First-principles data

We ran DFT (r2SCAN) on a neutral Ni-on-Si antisite defect in Ni6BSi2 (#157) (periodic cell with 27 atoms) and found that its mean outward shift of the defect site's first shell of neighbours is 0.077 Å and its largest shift of a host atom is 0.337 Å. When a neutral vacancy on the Sn sublattice in Zr2Ni2Sn (#136) (periodic cell with 40 atoms) is calculated with DFT (r2SCAN), the mean outward shift of the defect site's first shell of neighbours is -0.023 Å and the largest shift of a host atom is 0.079 Å.